1. triclinic zinc tantalum vanadium oxide ZnTaVO6 (P1, No. 1), +3% biaxial strain in the (001) plane: HSE12 theoretical smallest direct gap 4.560 eV
2. cubic lead aluminum tantalum oxide Pb2AlTaO6 (Fm-3m, No. 225): mBJ theoretical smallest direct gap 3.814 eV